Relaxed structures from a DFT study of these cases:
- an O vacancy with added H near the interface of SiO2 on the polar faces of GaN
- an O vacancy near the interface of SiO2 on the polar faces of GaN

They can include metastable forms and reference structures, such as a clean host or a free molecule. Learned potentials proposed many of the starting structures, and made any amorphous part.

A periodic cell (Ga79H7N75O72Si33, charge +3), relaxed in r2SCAN:
266
Lattice="11.4786 0 0 -0.4415 11.4701 0 0.483 -0.349 25.1699" pbc="T T T"
H 4.203 2.694 0.006
N 8.514 7.214 0.442
N 2.331 8.77 0.379
N 5.51 8.101 0.548
N 3.223 5.685 0.637
N 9.435 4.223 0.689
N 6.295 4.959 0.669
N 0.129 6.521 0.692
N 7.678 10.477 0.744
N 1.964 0.476 0.764
N 10.363 1.218 0.781
N 1.041 3.481 0.839
N 10.718 9.615 0.754
N 4.54 11.128 0.758
N 7.219 1.972 0.86
N 4.152 2.697 1.011
Ga 4.092 9.306 1.24
Ga 8.063 5.465 1.337
Ga 5.004 6.271 1.268
Ga 1.901 7.017 1.259
Ga 10.293 7.779 1.276
Ga 7.287 8.615 1.305
Ga 1.049 10.089 1.31
Ga 9.023 2.448 1.411
Ga 11.179 4.774 1.385
Ga 9.446 10.939 1.412
Ga 6.755 0.184 1.465
Ga 3.708 0.901 1.523
Ga 0.594 1.706 1.466
Ga 5.922 3.251 1.499
Ga 2.795 3.981 1.482
N 5.005 6.289 3.216
N 1.922 7.048 3.216
N 10.275 7.798 3.226
N 7.231 8.568 3.229
N 4.112 9.313 3.199
N 1.049 10.085 3.237
N 8.981 2.453 3.341
N 11.176 4.741 3.31
N 8.084 5.516 3.258
N 9.431 10.871 3.333
N 6.763 0.152 3.367
N 3.685 0.906 3.412
N 0.606 1.682 3.372
N 5.896 3.229 3.401
N 2.795 3.988 3.379
Ga 3.249 5.791 3.949
Ga 0.145 6.538 3.923
Ga 5.448 8.058 3.915
Ga 2.364 8.815 3.935
Ga 10.752 9.57 3.936
Ga 1.907 0.386 4.01
Ga 10.309 1.181 4.018
Ga 7.218 1.943 4.024
Ga 4.122 2.712 4.047
Ga 1.021 3.478 4.011
Ga 9.407 4.248 3.978
Ga 6.322 5.032 3.981
Ga 8.535 7.29 3.951
Ga 7.668 10.344 3.98
Ga 4.562 11.076 4.004
N 1.903 0.386 5.93
N 10.304 1.171 5.946
N 7.194 1.933 5.938
N 1.015 3.465 5.923
N 9.39 4.251 5.904
N 6.319 5.019 5.908
N 3.254 5.775 5.878
N 0.146 6.531 5.868
N 8.524 7.288 5.887
N 5.451 8.056 5.867
N 2.366 8.835 5.875
N 10.764 9.571 5.872
N 7.659 10.333 5.91
N 4.564 11.091 5.932
N 4.104 2.705 5.965
Ga 1.927 7.043 6.518
Ga 10.291 7.803 6.546
Ga 6.778 0.14 6.583
Ga 3.667 0.899 6.579
Ga 0.606 1.681 6.595
Ga 8.961 2.459 6.557
Ga 5.882 3.234 6.584
Ga 2.768 4.006 6.575
Ga 11.167 4.738 6.55
Ga 8.071 5.517 6.603
Ga 5.004 6.283 6.589
Ga 7.207 8.557 6.582
Ga 4.131 9.308 6.586
Ga 1.03 10.082 6.595
Ga 9.436 10.829 6.56
N 1.943 7.042 8.433
N 6.781 0.139 8.522
N 3.657 0.901 8.512
N 0.62 1.669 8.533
N 8.939 2.452 8.47
N 5.862 3.232 8.513
N 2.732 4.012 8.502
N 11.155 4.715 8.48
N 5.006 6.273 8.536
N 10.28 7.798 8.484
N 7.212 8.556 8.532
N 4.144 9.309 8.54
N 9.452 10.812 8.493
N 8.047 5.506 8.553
N 1.031 10.087 8.554
Ga 10.283 1.172 9.042
Ga 0.174 6.52 9.023
Ga 4.064 2.729 9.083
Ga 4.56 11.127 9.137
Ga 7.18 1.946 9.151
Ga 0.99 3.461 9.213
Ga 9.387 4.219 9.153
Ga 3.231 5.772 9.197
Ga 8.529 7.28 9.208
Ga 5.476 8.025 9.226
Ga 2.353 8.79 9.158
Ga 10.76 9.539 9.225
Ga 7.691 10.341 9.181
Ga 1.922 0.393 9.25
Ga 6.278 4.987 9.266
N 10.244 1.18 10.912
N 0.233 6.517 10.885
N 3.997 2.755 10.96
N 7.135 1.948 11.091
N 9.365 4.2 11.088
N 3.24 5.762 11.111
N 2.39 8.791 11.098
N 7.752 10.361 11.119
N 4.546 11.146 11.105
N 0.911 3.428 11.227
N 8.523 7.258 11.174
N 5.496 8.043 11.238
N 10.797 9.48 11.246
N 1.938 0.398 11.298
N 6.222 4.954 11.272
Ga 4.143 9.339 11.502
Ga 11.114 4.841 11.636
Ga 6.809 0.151 11.714
Ga 0.444 1.567 11.727
Ga 8.93 2.408 11.69
Ga 5.73 3.111 11.74
Ga 10.357 7.589 11.694
Ga 9.547 10.9 11.699
Ga 3.762 1.04 11.756
Ga 2.731 3.997 11.811
Ga 8.025 5.446 11.792
Ga 1.907 6.993 11.804
Ga 7.287 8.606 11.886
Ga 1.101 10.021 11.919
Ga 4.917 6.265 11.995
O 10.623 6.044 13.086
O 10.95 0.306 13.208
O 4.895 1.997 13.209
H 2.762 3.944 13.335
H 1.703 6.903 13.312
O 8.912 1.954 13.445
O 6.187 11.238 13.44
O 8.168 5.312 13.585
O 7.451 8.897 13.679
O 1.444 9.693 13.657
O 4.76 6.397 13.821
Si 9.804 0.899 14.273
Si 9.593 5.568 14.272
Si 7.08 10.305 14.397
Si 4.947 2.358 14.818
O 8.48 11.092 14.774
O 6.025 3.59 14.908
O 3.538 10.566 14.935
O 10.117 4.222 14.976
O 3.07 8.011 15.037
Si 2.344 9.45 14.952
Si 3.9 6.63 15.172
O 3.48 2.814 15.321
O 9.606 6.789 15.339
O 2.828 5.405 15.376
O 10.545 1.648 15.499
O 0.955 3.458 15.694
O 6.097 10.157 15.695
O 5.417 1.124 15.75
Si 10.864 3.175 15.948
Si 2.48 3.93 15.931
Si 4.736 10.997 15.939
O 7.336 5.796 16.087
Si 6.745 4.265 16.196
O 1.464 9.642 16.289
Si 8.48 6.906 16.477
O 4.758 6.733 16.596
O 7.878 3.252 16.734
O 8.121 8.481 16.686
O 10.395 9.902 16.845
O 5.599 4.379 17.349
Si 0.386 9.55 17.446
O 10.329 3.325 17.497
O 2.628 3.951 17.531
Si 8.927 9.639 17.487
O 4.241 10.686 17.468
O 7.979 10.936 17.708
Si 5.226 5.863 17.9
O 9.057 6.468 17.934
Si 8.801 3.172 18.067
O 0.384 8.055 18.12
O 0.822 10.64 18.598
O 6.538 6.358 18.786
Si 4.812 -0.185 18.946
O 8.535 1.79 18.858
Si 2.675 4.773 18.892
Si 7.92 0.313 19.003
O 3.993 5.719 18.95
O 9.321 9.206 19.02
O 3.866 1.127 19.104
O 8.342 4.321 19.136
O 1.353 5.698 19.11
Si 8.089 5.923 19.11
O 6.322 0.299 19.206
Si 0.886 7.213 19.398
O 2.228 7.977 19.939
O 2.766 3.586 19.999
Si 1.089 -0.264 20.099
O 3.938 10.107 20.07
Si 3.042 2.014 20.174
O 1.624 1.242 20.347
Si 9.327 10.109 20.367
O 8.031 11.061 20.366
O 8.585 6.554 20.536
O 10.591 11.105 20.547
O 11.214 7.188 20.569
Si 2.73 9.254 20.729
O 1.519 10.236 21.099
Si 9.764 7.404 21.247
O 4.007 1.988 21.503
O 9.375 8.952 21.488
O 3.187 8.512 22.267
H 4.176 8.657 22.563
O 9.828 6.908 22.845
Si 4.419 2.379 22.972
O 5.936 2.787 23.338
O 5.053 5.449 23.438
O 5.211 9.01 23.432
O 9.892 2.351 23.546
O 11.253 4.648 23.542
O 2.453 5.94 23.453
O 7.128 6.634 23.506
O 1.268 1.02 23.608
O 0.839 7.982 23.555
O 9.558 10.867 23.608
O 7.336 -0.101 23.718
O 3.406 3.429 23.724
O 8.605 4.755 23.696
O 7.745 8.874 23.735
O 2.272 10.222 23.714
O 4.105 0.841 23.752
Si 2.276 8.614 23.797
Ga 6.54 4.47 23.913
Ga 0.69 6.163 23.907
Si 8.719 6.457 23.9
Ga 10.924 0.917 23.996
Si 3.629 5.053 24.038
Si 6.381 8.025 24.022
Ga 5.193 10.879 24.049
Si 9.992 3.838 24.084
Si 8.137 10.399 24.141
Si 2.526 0.255 24.2
H 11.162 9.265 24.9
H 7.662 1.591 25.007
H 1.565 3.095 24.988

A periodic cell (Ga79H7N75O72Si33, charge +3), relaxed in r2SCAN:
266
Lattice="11.4786 0 0 -0.4415 11.4701 0 0.483 -0.349 25.1699" pbc="T T T"
N 8.587 7.165 0.447
N 2.375 8.788 0.48
N 1.96 0.417 0.702
N 10.339 1.12 0.716
N 9.541 4.171 0.665
N 6.349 4.91 0.679
N 3.234 5.701 0.714
N 0.181 6.569 0.707
N 5.516 7.926 0.666
N 7.606 10.348 0.671
N 7.245 1.898 0.809
N 1.073 3.434 0.793
N 10.712 9.576 0.772
N 4.527 11.043 0.804
N 4.18 2.652 0.98
Ga 8.138 5.399 1.325
Ga 10.298 7.768 1.336
Ga 7.256 8.523 1.292
Ga 4.111 9.226 1.347
Ga 1.072 10.046 1.29
Ga 6.733 0.11 1.427
Ga 0.584 1.631 1.394
Ga 9.053 2.392 1.361
Ga 11.251 4.765 1.379
Ga 5.049 6.186 1.403
Ga 1.931 7.079 1.359
Ga 9.38 10.86 1.366
Ga 3.697 0.844 1.503
Ga 5.952 3.177 1.466
Ga 2.82 3.931 1.454
N 8.114 5.468 3.247
N 7.243 8.51 3.234
N 1.056 10.051 3.238
N 6.777 0.106 3.341
N 0.607 1.643 3.316
N 8.998 2.416 3.299
N 11.211 4.72 3.298
N 5.026 6.218 3.307
N 1.938 7.019 3.285
N 10.291 7.76 3.261
N 4.138 9.258 3.282
N 9.418 10.823 3.3
N 3.689 0.866 3.4
N 5.918 3.178 3.374
N 2.812 3.947 3.357
Ga 10.76 9.55 3.934
Ga 1.908 0.353 3.994
Ga 10.314 1.134 3.982
Ga 7.239 1.892 4
Ga 4.139 2.667 4.03
Ga 1.038 3.428 3.988
Ga 9.438 4.202 3.96
Ga 6.36 4.961 4
Ga 3.255 5.736 3.987
Ga 0.16 6.505 3.96
Ga 8.545 7.245 3.964
Ga 5.475 8.007 3.965
Ga 2.37 8.798 3.979
Ga 7.669 10.293 3.973
Ga 4.577 11.045 4.007
N 1.907 0.359 5.918
N 10.312 1.136 5.917
N 7.208 1.897 5.92
N 1.025 3.429 5.905
N 9.408 4.215 5.89
N 6.341 4.975 5.921
N 3.261 5.737 5.906
N 0.156 6.498 5.893
N 8.534 7.25 5.898
N 5.464 8.017 5.904
N 2.37 8.808 5.91
N 10.769 9.544 5.873
N 7.664 10.296 5.907
N 4.574 11.063 5.936
N 4.116 2.674 5.953
Ga 8.973 2.424 6.544
Ga 1.937 7.013 6.542
Ga 6.788 0.109 6.58
Ga 3.672 0.87 6.572
Ga 0.609 1.648 6.584
Ga 5.895 3.192 6.582
Ga 2.775 3.965 6.579
Ga 11.18 4.7 6.553
Ga 8.09 5.478 6.611
Ga 5.02 6.24 6.605
Ga 10.299 7.776 6.555
Ga 7.221 8.524 6.598
Ga 4.142 9.281 6.6
Ga 1.031 10.06 6.604
Ga 9.44 10.801 6.555
N 6.788 0.115 8.519
N 3.659 0.877 8.507
N 0.622 1.646 8.526
N 8.947 2.429 8.461
N 5.869 3.206 8.512
N 2.735 3.985 8.505
N 11.162 4.69 8.482
N 5.014 6.245 8.549
N 1.95 7.018 8.453
N 10.287 7.775 8.492
N 7.221 8.532 8.543
N 9.456 10.791 8.489
N 8.057 5.48 8.56
N 4.151 9.286 8.551
N 1.034 10.067 8.561
Ga 10.287 1.149 9.042
Ga 0.178 6.496 9.033
Ga 7.188 1.922 9.147
Ga 4.07 2.703 9.08
Ga 4.565 11.108 9.136
Ga 0.993 3.436 9.216
Ga 9.395 4.194 9.159
Ga 3.238 5.746 9.208
Ga 8.536 7.257 9.219
Ga 5.482 8.002 9.236
Ga 2.358 8.771 9.167
Ga 10.762 9.52 9.231
Ga 7.696 10.319 9.185
Ga 1.924 0.374 9.25
Ga 6.286 4.962 9.274
N 10.247 1.163 10.912
N 0.235 6.499 10.896
N 3.999 2.739 10.956
N 7.138 1.935 11.084
N 9.367 4.186 11.095
N 3.243 5.747 11.123
N 2.393 8.778 11.107
N 7.754 10.347 11.123
N 4.546 11.134 11.102
N 0.911 3.413 11.231
N 8.524 7.245 11.183
N 5.499 8.031 11.243
N 1.939 0.385 11.301
N 6.221 4.943 11.284
N 10.797 9.466 11.25
Ga 4.147 9.328 11.508
Ga 11.113 4.828 11.649
Ga 6.81 0.139 11.708
Ga 0.444 1.553 11.728
Ga 8.93 2.393 11.69
Ga 5.732 3.099 11.739
Ga 10.359 7.576 11.704
Ga 9.546 10.884 11.708
Ga 3.764 1.028 11.752
Ga 2.734 3.979 11.811
Ga 8.026 5.434 11.802
Ga 1.911 6.979 11.815
Ga 7.287 8.594 11.896
Ga 1.101 10.006 11.923
Ga 4.915 6.262 12.014
O 10.616 6.044 13.097
O 10.925 0.287 13.22
O 4.906 2.024 13.208
H 2.761 3.924 13.333
H 1.711 6.902 13.324
O 8.899 1.952 13.445
O 6.161 11.226 13.43
O 8.157 5.328 13.598
O 7.442 8.898 13.688
O 1.425 9.678 13.661
O 4.736 6.479 13.835
Si 9.782 0.894 14.281
Si 9.583 5.579 14.286
Si 7.05 10.303 14.402
Si 4.948 2.391 14.815
O 8.44 11.105 14.79
O 6.011 3.633 14.925
O 3.505 10.6 14.93
O 10.105 4.23 14.983
Si 2.308 9.485 14.977
O 3.027 8.044 15.126
Si 3.873 6.664 15.195
O 3.476 2.835 15.316
O 2.805 5.427 15.328
O 9.593 6.799 15.357
O 10.531 1.653 15.497
O 5.43 1.151 15.725
O 0.947 3.46 15.681
O 6.051 10.159 15.689
Si 10.857 3.178 15.946
Si 2.468 3.957 15.902
Si 4.709 11.033 15.93
O 7.319 5.821 16.113
Si 6.734 4.289 16.221
O 1.397 9.746 16.286
Si 8.466 6.932 16.493
O 4.724 6.717 16.631
O 7.875 3.274 16.743
O 8.096 8.504 16.692
O 10.307 10.021 16.831
O 5.602 4.385 17.388
Si 0.297 9.652 17.425
O 10.331 3.33 17.497
O 2.626 4.028 17.496
Si 8.859 9.694 17.49
O 4.197 10.785 17.458
O 7.867 10.954 17.718
Si 5.207 5.862 17.943
O 9.038 6.503 17.957
O 0.228 8.131 18.04
Si 8.803 3.181 18.072
O 0.711 10.717 18.606
O 6.527 6.352 18.838
Si 4.733 -0.047 18.925
O 8.54 1.8 18.863
Si 2.603 4.844 18.858
Si 7.844 0.356 19.011
O 3.8 1.287 19.046
O 3.973 5.713 18.997
O 1.308 5.817 19.015
O 9.273 9.265 19.023
O 8.355 4.331 19.146
Si 8.09 5.928 19.131
O 6.25 0.432 19.197
Si 0.868 7.344 19.289
O 2.218 8.159 19.654
O 2.531 3.654 19.956
O 3.82 10.297 20.041
Si 1.015 -0.24 20.133
Si 2.953 2.112 20.143
O 1.603 1.244 20.405
Si 9.253 10.154 20.38
O 7.938 11.079 20.372
O 8.645 6.533 20.564
O 11.272 7.326 20.57
O 10.507 11.158 20.589
Si 2.698 9.303 20.672
O 1.395 10.194 21.096
Si 9.797 7.447 21.227
O 3.963 2.237 21.433
O 9.324 8.967 21.488
O 3.087 8.5 22.017
H 0.745 8.73 22.757
Si 4.217 2.715 22.914
O 9.973 6.989 22.874
O 5.755 3.121 23.289
O 1.127 0.356 23.497
O 10.237 2.353 23.471
O 3.343 4.016 23.454
O 7.295 6.404 23.531
O 9.231 10.795 23.519
O 11.514 4.729 23.592
O 1.068 8.338 23.59
O 7.021 -0.311 23.661
O 8.885 4.71 23.663
O 5.137 6.019 23.71
O 2.634 6.574 23.663
Si 2.915 8.466 23.661
O 4.754 8.554 23.747
O 7.282 8.701 23.691
O 3.057 10.341 23.71
O 3.661 1.412 23.792
Ga 10.834 0.685 23.929
Ga 6.625 4.588 23.939
Si 8.893 6.379 23.915
Ga 0.725 6.38 23.96
Si 2.575 0.213 24.127
Si 10.249 3.821 24.06
Si 3.688 5.431 24.15
Si 6.086 7.56 24.061
Si 7.85 10.198 24.06
Ga 4.962 10.473 24.079
H 1.59 3.116 24.942
H 11.19 9.229 24.922
H 7.656 1.511 24.958
H 4.681 2.214 25.144

A periodic cell (Ga79H7N75O72Si33, charge +3), relaxed in r2SCAN:
266
Lattice="11.4786 0 0 -0.4415 11.4701 0 0.483 -0.349 25.1699" pbc="T T T"
N 8.594 7.148 0.452
N 2.397 8.754 0.563
N 1.962 0.375 0.699
N 10.34 1.099 0.711
N 9.547 4.157 0.67
N 6.356 4.884 0.69
N 3.241 5.674 0.74
N 0.201 6.537 0.743
N 5.517 7.903 0.677
N 7.602 10.328 0.66
N 7.245 1.876 0.81
N 1.078 3.405 0.802
N 10.721 9.549 0.772
N 4.522 11.005 0.809
N 4.182 2.622 0.988
Ga 8.147 5.383 1.33
Ga 10.315 7.743 1.346
Ga 7.266 8.502 1.29
Ga 1.065 10.015 1.321
Ga 9.385 10.833 1.346
Ga 6.732 0.088 1.424
Ga 0.587 1.602 1.389
Ga 9.057 2.375 1.356
Ga 11.26 4.745 1.387
Ga 5.058 6.161 1.416
Ga 1.933 7.039 1.402
Ga 4.129 9.198 1.387
Ga 3.696 0.813 1.504
Ga 5.956 3.154 1.474
Ga 2.823 3.901 1.467
N 7.248 8.492 3.236
N 6.779 0.088 3.341
N 0.612 1.621 3.314
N 9.001 2.398 3.298
N 11.216 4.697 3.31
N 8.119 5.45 3.254
N 5.033 6.198 3.32
N 1.947 6.996 3.322
N 10.297 7.741 3.275
N 4.148 9.239 3.313
N 1.06 10.031 3.263
N 9.422 10.803 3.29
N 3.692 0.844 3.404
N 5.922 3.159 3.381
N 2.817 3.925 3.369
Ga 10.759 9.532 3.942
Ga 1.911 0.335 4.002
Ga 10.317 1.113 3.976
Ga 7.245 1.873 4.001
Ga 4.143 2.646 4.036
Ga 1.041 3.406 3.993
Ga 9.443 4.182 3.963
Ga 6.368 4.942 4.007
Ga 3.264 5.713 4.004
Ga 0.162 6.483 3.973
Ga 8.55 7.228 3.968
Ga 5.485 7.986 3.979
Ga 2.376 8.779 3.999
Ga 7.674 10.277 3.969
Ga 4.583 11.03 4.018
N 1.911 0.346 5.928
N 10.315 1.122 5.916
N 7.213 1.883 5.923
N 1.029 3.414 5.912
N 9.412 4.201 5.895
N 6.345 4.96 5.929
N 3.268 5.72 5.922
N 0.159 6.484 5.907
N 8.538 7.237 5.905
N 5.47 8.002 5.918
N 2.375 8.795 5.928
N 10.771 9.531 5.881
N 7.668 10.283 5.907
N 4.578 11.051 5.947
N 4.12 2.659 5.96
Ga 8.978 2.411 6.545
Ga 6.794 0.096 6.583
Ga 3.676 0.857 6.579
Ga 0.611 1.635 6.588
Ga 5.9 3.178 6.586
Ga 2.778 3.95 6.586
Ga 11.183 4.686 6.558
Ga 8.095 5.465 6.615
Ga 5.026 6.225 6.615
Ga 1.941 6.998 6.55
Ga 10.301 7.763 6.561
Ga 7.227 8.512 6.603
Ga 4.148 9.268 6.609
Ga 1.033 10.047 6.611
Ga 9.442 10.79 6.558
N 6.792 0.108 8.525
N 3.661 0.869 8.514
N 0.624 1.638 8.531
N 8.95 2.422 8.464
N 5.871 3.198 8.517
N 2.737 3.977 8.512
N 11.165 4.681 8.489
N 1.955 7.009 8.462
N 10.29 7.768 8.499
N 7.226 8.525 8.549
N 9.458 10.784 8.494
N 8.06 5.472 8.566
N 5.017 6.237 8.559
N 4.154 9.279 8.561
N 1.036 10.059 8.569
Ga 10.289 1.142 9.045
Ga 0.182 6.488 9.036
Ga 7.192 1.916 9.149
Ga 4.073 2.695 9.084
Ga 4.569 11.101 9.139
Ga 0.995 3.428 9.221
Ga 9.398 4.187 9.163
Ga 3.241 5.738 9.215
Ga 8.539 7.25 9.223
Ga 5.488 7.995 9.24
Ga 2.361 8.763 9.172
Ga 10.764 9.513 9.234
Ga 7.7 10.312 9.188
Ga 1.925 0.367 9.252
Ga 6.29 4.954 9.279
N 10.248 1.161 10.917
N 0.239 6.497 10.9
N 4.001 2.737 10.96
N 7.141 1.934 11.086
N 9.368 4.186 11.102
N 3.245 5.743 11.132
N 2.396 8.776 11.113
N 7.757 10.345 11.127
N 4.549 11.132 11.11
N 0.912 3.41 11.238
N 8.527 7.244 11.187
N 5.504 8.03 11.247
N 1.94 0.384 11.302
N 6.225 4.942 11.29
N 10.799 9.465 11.255
Ga 4.151 9.324 11.509
Ga 6.814 0.139 11.707
Ga 3.764 1.025 11.748
Ga 0.445 1.551 11.734
Ga 8.933 2.392 11.692
Ga 5.736 3.099 11.74
Ga 11.116 4.827 11.651
Ga 10.362 7.575 11.705
Ga 9.549 10.884 11.712
Ga 2.735 3.976 11.816
Ga 8.028 5.434 11.808
Ga 1.912 6.977 11.82
Ga 7.292 8.593 11.9
Ga 1.103 10.007 11.921
Ga 4.919 6.263 12.013
O 10.618 6.057 13.097
O 10.933 0.3 13.226
O 4.916 2.05 13.214
H 2.756 3.915 13.34
H 1.71 6.914 13.329
O 6.175 11.245 13.435
O 8.908 1.966 13.452
O 8.159 5.346 13.607
O 7.448 8.909 13.692
O 1.418 9.701 13.666
O 4.735 6.507 13.833
Si 9.792 0.909 14.286
Si 9.588 5.597 14.287
Si 7.061 10.316 14.402
Si 4.96 2.427 14.815
O 8.451 11.117 14.795
O 6.012 3.677 14.928
O 3.517 10.632 14.905
O 10.119 4.247 14.976
Si 2.315 9.521 14.97
O 3.025 8.077 15.126
Si 3.871 6.697 15.188
O 3.491 2.863 15.333
O 2.808 5.457 15.328
O 9.603 6.817 15.359
O 10.539 1.672 15.503
O 5.453 1.184 15.715
O 0.96 3.478 15.689
O 6.056 10.178 15.688
Si 10.867 3.2 15.944
Si 2.477 3.986 15.905
Si 4.721 11.068 15.904
O 7.315 5.873 16.117
Si 6.735 4.338 16.221
O 1.421 9.804 16.289
Si 8.473 6.975 16.489
O 4.723 6.762 16.624
O 7.88 3.327 16.739
O 8.118 8.553 16.676
O 10.319 10.084 16.809
O 5.601 4.433 17.391
Si 0.301 9.701 17.408
O 4.195 10.839 17.431
O 10.339 3.372 17.493
O 2.635 4.072 17.501
Si 8.872 9.751 17.47
O 7.875 11.007 17.696
Si 5.212 5.915 17.935
O 9.037 6.555 17.959
O 0.224 8.17 18
Si 8.81 3.234 18.066
O 0.713 10.745 18.613
O 6.523 6.405 18.836
Si 4.751 0.018 18.888
O 8.556 1.85 18.855
Si 2.612 4.899 18.853
Si 7.858 0.408 18.991
O 3.971 5.791 18.994
O 1.311 5.865 19.013
O 9.292 9.33 19.003
O 3.791 1.323 19.053
O 8.355 4.381 19.138
Si 8.088 5.979 19.132
O 6.261 0.499 19.164
Si 0.815 7.378 19.266
O 2.171 8.212 19.647
O 2.581 3.726 19.97
O 3.868 10.314 19.984
Si 1.004 -0.152 20.119
Si 2.946 2.167 20.143
O 1.553 1.353 20.343
Si 9.252 10.195 20.374
O 7.941 11.128 20.351
O 11.221 7.357 20.522
O 10.954 -0.278 20.601
O 8.619 6.58 20.567
Si 2.662 9.421 20.564
O 1.475 10.355 21.086
Si 9.775 7.489 21.241
O 3.933 2.23 21.45
O 9.286 9.008 21.474
H 3.375 7.604 21.614
O 3.114 8.482 21.927
Si 4.237 2.656 22.941
O 9.93 7.013 22.863
O 5.776 3.077 23.292
O 1.133 0.393 23.492
O 10.29 2.375 23.467
O 3.36 3.941 23.516
O 7.293 6.398 23.548
O 9.18 10.836 23.505
O 11.494 4.807 23.619
O 2.701 6.53 23.632
O 8.879 4.7 23.666
O 5.157 5.949 23.723
O 1.119 8.279 23.677
O 4.7 8.487 23.744
O 7.234 8.7 23.687
O 3.008 10.245 23.696
O 6.53 11.139 23.66
O 3.717 1.308 23.78
Si 2.782 8.419 23.829
Ga 10.831 0.685 23.922
Ga 6.646 4.555 23.946
Si 8.893 6.373 23.916
Ga 0.734 6.47 23.983
Si 2.566 0.159 24.121
Si 10.27 3.841 24.064
Si 6.07 7.532 24.075
Si 7.82 10.195 24.051
Ga 4.934 10.404 24.087
Si 3.704 5.377 24.179
H 11.27 9.166 24.917
H 7.649 1.494 24.959
H 1.597 3.093 24.951
H 4.696 2.183 25.153
